Computed values

Within HSE06 on r²SCAN geometries, an O atom (bonded to 3 In at 2.05 to 2.13 Å) in amorphous In-Ga-O with In:Ga = 1:1 (defect-free, quenched sample 7) (remark: such values missed their lab check; a learned potential made the glass) is found to have a C_Q (e²qQ/h) of ¹⁷O of 5.33 MHz.

Within r2SCAN, an O atom (bonded to 1 In and 2 Ga at 1.83 to 2.12 Å) (the higher in coupling of 2 such) in amorphous In-Ga-O with In:Ga = 1:5 (defect-free, quenched sample 7) (remark: such values missed their lab check; a learned potential made the glass) is found to have a C_Q (e²qQ/h) of ¹⁷O of 5.38 MHz and an EFG asymmetry parameter η of 0.12.

Within LAK on r²SCAN geometries, an O atom (bonded to 2 Ga and 2 Zn; 3.41 Å from the defect) at an O vacancy holding one H (charge +1; as H on metal; the missing O was bonded to 1 In and 3 Zn; nearest metals Zn at 1.9 Å, Zn at 2.3 Å, Zn at 2.5 Å, In at 2.8 Å and Zn at 3.8 Å) in amorphous In-Ga-Zn oxide (In:Ga:Zn = 2:1:2) (remark: such values missed their lab check; a learned potential made the glass) is found to have a C_Q (e²qQ/h) of ¹⁷O of 3.57 MHz.

An O atom (bonded to 3 Ga; 3.02 Å from the defect) at interstitial H (charge -1; as a hydroxyl; nearest metals Ga at 2.3 Å, Zn at 2.6 Å, Ga at 2.6 Å, In at 2.8 Å and Zn at 2.9 Å) in amorphous indium gallium zinc oxide with an atomic ratio of In:Ga:Zn = 1:4:1 was studied in LAK on r²SCAN geometries (remark: such values missed their lab check; a learned potential made the glass; metals trap two of the electrons, and in HSE06 such forms are almost never as stable as charge +1; includes a lasting rearrangement of the glass), where its C_Q (e²qQ/h) of ¹⁷O equals 5.35 MHz.

Within r2SCAN, an O atom (bonded to 2 In and 2 Ga at 2.00 to 2.39 Å) in amorphous In-Ga-O with In:Ga = 1:2 (defect-free, quenched sample 4) (remark: such values missed their lab check; a learned potential made the glass) is found to have a C_Q (e²qQ/h) of ¹⁷O of -2.10 MHz and an EFG asymmetry parameter η of 0.70.

An O atom (bonded to 2 In and 2 Ga; 2.51 Å from the defect) at an O vacancy holding one H (charge +1; as H on metal; the missing O was bonded to 2 In and 2 Ga; nearest metals In at 1.9 Å, Ga at 2.0 Å, In at 2.1 Å, Ga at 2.9 Å and Ga at 3.6 Å) in amorphous In-Ga oxide (In:Ga = 2:1) was studied in HSE06 on r²SCAN geometries (remark: such values missed their lab check; a learned potential made the glass; includes a lasting rearrangement of the glass), where its C_Q (e²qQ/h) of ¹⁷O equals 1.08 MHz.

An O atom (bonded to 1 Ga and 2 Zn at 1.87 to 1.95 Å) in amorphous Ga-Zn-O with Ga:Zn = 1:5 (defect-free, quenched sample 7) was studied in HSE06 on r²SCAN geometries (remark: such values missed their lab check; a learned potential made the glass), where its C_Q (e²qQ/h) of ¹⁷O equals 4.80 MHz.

Within r2SCAN, an O atom (of a hydroxyl; neighbours In at 2.21 Å (which has 6 O), In at 2.23 Å (5 O); H at 0.986 Å; 0.99 Å from the defect) at an O vacancy holding two H (charge +2; as one H on metal and a hydroxyl; the missing O was bonded to 4 In; nearest metals In at 1.9 Å, In at 2.0 Å, In at 2.4 Å, In at 2.6 Å and In at 3.3 Å) in amorphous In-Zn-O with In:Zn = 2:1 (remark: such values missed their lab check; a learned potential made the glass; includes a lasting rearrangement of the glass) is found to have a C_Q (e²qQ/h) of ¹⁷O of 5.75 MHz and an EFG asymmetry parameter η of 0.72.

An O atom (bonded to 1 In and 3 Ga; to 3 Ga without the defect; 2.62 Å from the defect) at an O vacancy holding two H (charge +2; as one H on metal and a hydroxyl; the missing O was bonded to 2 In, 1 Ga and 1 Zn; nearest metals Zn at 1.8 Å, Ga at 1.9 Å, In at 2.8 Å, In at 2.8 Å and In at 3.2 Å) in amorphous indium gallium zinc oxide with an atomic ratio of In:Ga:Zn = 3:2:1 was studied in r2SCAN (remark: such values missed their lab check; a learned potential made the glass; the sign means little, as η is near 1), where its C_Q (e²qQ/h) of ¹⁷O equals 3.85 MHz and its EFG asymmetry parameter η equals 0.91.

An O atom (bonded to 2 In and 2 Zn; 3.32 Å from the defect) at an O vacancy (charge 0; the missing O was bonded to 1 In and 2 Ga; nearest metals Ga at 1.5 Å, Ga at 1.8 Å, In at 2.9 Å, In at 2.9 Å and Zn at 3.2 Å) in amorphous indium gallium zinc oxide with an atomic ratio of In:Ga:Zn = 1:2:1 was studied in r2SCAN (remark: such values missed their lab check; a learned potential made the glass), where its C_Q (e²qQ/h) of ¹⁷O equals -2.13 MHz and its EFG asymmetry parameter η equals 0.24.

Within r2SCAN, an O atom (bonded to 2 Ga and 1 Zn; 2.72 Å from the defect) at interstitial H (charge -1; as H on metal; nearest metals Zn at 1.7 Å, Ga at 1.7 Å, Zn at 2.5 Å, Ga at 2.9 Å and Ga at 3.1 Å) in amorphous Ga-Zn oxide (Ga:Zn = 5:1) (remark: such values missed their lab check; a learned potential made the glass; usually not the lowest form at this charge) is found to have a C_Q (e²qQ/h) of ¹⁷O of -5.49 MHz and an EFG asymmetry parameter η of 0.82.

Within r2SCAN, an O atom (bonded to 1 In and 2 Ga; 2.69 Å from the defect) at an O vacancy holding two H (charge 0; as two H on metals; the missing O was bonded to 1 In, 2 Ga and 1 Zn; nearest metals Ga at 2.0 Å, Ga at 2.2 Å, In at 2.3 Å, Zn at 2.8 Å and Ga at 3.4 Å) in amorphous In-Ga-Zn oxide (In:Ga:Zn = 2:3:1) (remark: such values missed their lab check; a learned potential made the glass) is found to have a C_Q (e²qQ/h) of ¹⁷O of 5.04 MHz and an EFG asymmetry parameter η of 0.47.

Within HSE06 on r²SCAN geometries, an O atom (bonded to 2 In, 1 Ga and 1 Zn; 3.09 Å from the defect) at interstitial H (charge -1; as a hydroxyl; nearest metals Zn at 2.6 Å, In at 2.9 Å, In at 2.9 Å, Ga at 3.0 Å and In at 3.1 Å) in amorphous indium gallium zinc oxide with an atomic ratio of In:Ga:Zn = 3:1:1 (remark: such values missed their lab check; a learned potential made the glass; it may ionize in a larger cell; metals trap two of the electrons, and in HSE06 such forms are almost never as stable as charge +1) is found to have a C_Q (e²qQ/h) of ¹⁷O of 3.08 MHz.

An O atom (bonded to 1 Ga and 3 Zn at 1.88 to 2.11 Å) in amorphous indium gallium zinc oxide with an atomic ratio of In:Ga:Zn = 1:3:6 (defect-free, quenched sample 5) was studied in r2SCAN (remark: such values missed their lab check; a learned potential made the glass), where its C_Q (e²qQ/h) of ¹⁷O equals -1.85 MHz and its EFG asymmetry parameter η equals 0.34.

An O atom (bonded to 3 In and 1 Zn; 3.51 Å from the defect) at an O vacancy with one H 2.3 Å away (charge -1; as H on metal; the missing O was bonded to 2 In and 2 Zn; the metals nearest to the vacant site are Zn at 1.6 Å, In at 1.8 Å, Zn at 1.9 Å, In at 2.3 Å and Ga at 3.4 Å) in melt-quenched amorphous InGaZnO4 (quench rate 270 K/ps) was studied in HSE06 on r²SCAN geometries (remark: such values missed their lab check; a learned potential made the glass; it may ionize in a larger cell; metals trap two of the electrons, and in HSE06 such forms are almost never as stable as charge +1), where its C_Q (e²qQ/h) of ¹⁷O equals 3.54 MHz.

Within HSE06 on r²SCAN geometries, an O atom (bonded to 3 Ga; 2.32 Å from the defect) at an O vacancy (charge +2; the missing O was bonded to 4 Ga; nearest metals Ga at 2.0 Å, Ga at 2.1 Å, Ga at 2.5 Å, Ga at 2.7 Å and Ga at 3.1 Å) in Ga2O3 with an amorphous structure (remark: such values missed their lab check; a learned potential made the glass) is found to have a C_Q (e²qQ/h) of ¹⁷O of 3.71 MHz.